Calculated properties

Task: estimate the DFT (PBE) result for ordered Hf0.5Ti0.5GeO4 [Pm] (+2.4% strain along [010], no Poisson relaxation) (remark: doubtful).
Answer: hole eff. mass (directional harmonic avg.) 3.514 mₑ

Q: What does DFT (PBEsol) give for Al4P3As [Amm2]?
A: The hole eff. mass (directional harmonic avg.) is 0.304 mₑ, the polycrystalline shear modulus in the Voigt-Reuss-Hill approximation is 44.13 GPa, the VRH-averaged elastic modulus E is 112.5 GPa, the isotropic Poisson ratio (VRH) is 0.274 and the Vickers hardness (empirical model) is 6.664 GPa.

Task: estimate the DFT (PBEsol) result for karrooite (MgTi2O5) [Cmcm] (-1% biaxial strain in the (100) plane) (remark: doubtful).
Answer: hole eff. mass (directional harmonic avg.) 1.013 mₑ

Q: What does DFT-LDA give for Zn3S2Se [P31m]?
A: The hole eff. mass (directional harmonic avg.) is 0.334 mₑ.

Measurements on CuGaS2 (I-42d) find a hole mass of 0.69 m_e (chalcopyrite).
Task: estimate the rSCAN result for chalcopyrite copper thiogallate.
Answer: hole eff. mass (directional harmonic avg.) 0.429 mₑ

Task: estimate the DFT (PBEsol) result for Pb2SnTiO6 [P4mm].
Answer: hole eff. mass (directional harmonic avg.) 0.593 mₑ, polycrystalline shear modulus in the Voigt-Reuss-Hill approximation 54.45 GPa, VRH-averaged elastic modulus E 142.2 GPa, C11 264.3 GPa and C12 83.23 GPa

Q: What does vdW-DF2 give for Ba2SrTi3O9 [P-3m1]?
A: The hole eff. mass (directional harmonic avg.) is 1.203 mₑ.

Q: What does DFT (PBE) give for Na3HF2 [C2/m] ([100] axis strained uniaxially by +0.8%) (remark: doubtful)?
A: The hole eff. mass (directional harmonic avg.) is 3.164 mₑ.

In experiments on unstrained SiC (3C, F-43m), the hole mass is 0.45 m_e.
Task: estimate the DFT-LDA result for 3C-carborundum ([001] axis strained uniaxially by -1.2%).
Answer: hole eff. mass (directional harmonic avg.) 0.555 mₑ

Task: estimate the r2SCAN+D3(BJ) result for Ga5Al3Se8 [P3m1] (-1% biaxial strain in the (0001) plane).
Answer: hole eff. mass (directional harmonic avg.) 0.445 mₑ, strain energy 1.978 meV per atom and mean biaxial stress (tension positive) -1.308 GPa

Q: What does SCAN give for K3Cl2Br [P-3m1] (-2% biaxial strain in the (0001) plane)?
A: The hole eff. mass (directional harmonic avg.) is 1.465 mₑ.

Q: What does DFT (PBEsol) give for Cd3S2Se [Cm] ((100) biaxial strain, ε = -0.75%)?
A: The hole eff. mass (directional harmonic avg.) is 0.259 mₑ, the strain energy is 0.757 meV per atom and the mean biaxial stress (tension positive) is -0.505 GPa.

Q: What does DFT (PBE) give for ordered Na0.5Li0.5PF6 [R-3m] (remark: doubtful)?
A: The hole eff. mass (directional harmonic avg.) is 5.317 mₑ.

Task: estimate the WC result for GaAlN2 [P3m1].
Answer: hole eff. mass (directional harmonic avg.) 0.656 mₑ

Q: What does mBJ give for SrTi2GeO6 [P4/mmm] (remark: doubtful)?
A: The hole eff. mass (directional harmonic avg.) is 1.367 mₑ.

Task: estimate the r2SCAN meta-GGA result for YSc2N3 [Cmcm].
Answer: hole eff. mass (directional harmonic avg.) 0.379 mₑ, polycrystalline shear modulus in the Voigt-Reuss-Hill approximation 146.4 GPa, VRH-averaged elastic modulus E 350.2 GPa, isotropic Poisson ratio (VRH) 0.196 and isotropic aggregate VP 8.915 km/s

Task: estimate the r2SCAN meta-GGA result for Y3Sc2Al3N8 [Cm] (remark: doubtful).
Answer: hole eff. mass (directional harmonic avg.) 2.002 mₑ

Task: estimate the DFT-LDA result for ordered Ga0.25Al0.75P0.75As0.25 [R3m] (+3% strain along [0001], no Poisson relaxation).
Answer: hole eff. mass (directional harmonic avg.) 0.280 mₑ

Q: What does r2SCAN meta-GGA give for rock-salt LiCl [Fm-3m] (+2% biaxial strain in the (001) plane) (remark: doubtful)?
A: The hole eff. mass (directional harmonic avg.) is 1.176 mₑ.

Task: estimate the DFT-LDA result for ordered In0.2Al0.8P [R3m] ([0001] axis strained uniaxially by -3%).
Answer: hole eff. mass (directional harmonic avg.) 0.367 mₑ

Task: estimate the mBJ result for MgZn2O3 [Imm2] (remark: doubtful).
Answer: hole eff. mass (directional harmonic avg.) 1.232 mₑ

Q: What does rSCAN give for Ti2Si3C5 [R3m] (-1.2% biaxial strain in the (0001) plane) (remark: doubtful)?
A: The hole eff. mass (directional harmonic avg.) is 0.732 mₑ.

Q: What does DFT (PBE) give for Li4PtPdF12 [R-3m] (remark: doubtful)?
A: The hole eff. mass (directional harmonic avg.) is 7.569 mₑ.

Q: What does WC give for Li2BiNbO6 [R3] (remark: doubtful)?
A: The hole eff. mass (directional harmonic avg.) is 2.287 mₑ.

Task: estimate the PBEsol+D3(BJ) result for Se3Cl2 [P21/c] ([100] axis strained uniaxially by -1.2%) (remark: doubtful).
Answer: hole eff. mass (directional harmonic avg.) 2.205 mₑ

Q: What does DFT (PBEsol) give for ordered Ge0.5Si0.5O2 [P-421m]?
A: The hole eff. mass (directional harmonic avg.) is 1.275 mₑ.

Q: What does AM05 give for caesium lead triiodide [I4/mcm] ([100] axis strained uniaxially by +1.2%)?
A: The hole eff. mass (directional harmonic avg.) is 0.224 mₑ, the strain energy is 0.213 meV per atom and the uniaxial stress (tension positive) is 0.116 GPa.

Q: What does DFT (PBEsol) give for InAlSb2 [P-4m2] (+2.4% uniaxial strain along [001])?
A: The hole eff. mass (directional harmonic avg.) is 0.075 mₑ, the strain energy is 2.368 meV per atom and the uniaxial stress (tension positive) is 1.121 GPa.

Task: estimate the DFT (PBEsol) result for ordered Mg0.5Zn0.5Sc2O4 [F-43m] (lattice fixed to that of MgZnIn4O8).
Answer: hole eff. mass (directional harmonic avg.) 1.051 mₑ

Q: What does mBJ give for KBaSnBiO6 [F-43m] (at 12 GPa) (remark: doubtful: the gap is so narrow that the bands may be inverted)?
A: The hole eff. mass (directional harmonic avg.) is 1.372 mₑ.

Task: estimate the DFT (PBE) result for a nanosheet of SbNbC2 (-1.2% in-plane uniaxial strain perpendicular to the shortest lattice vector).
Answer: hole eff. mass (directional harmonic avg.) 0.623 mₑ

Q: What does r2SCAN meta-GGA give for Ta2NbVO10 [Pm] ((100) biaxial strain, ε = -1%) (remark: doubtful)?
A: The hole eff. mass (directional harmonic avg.) is 2.415 mₑ.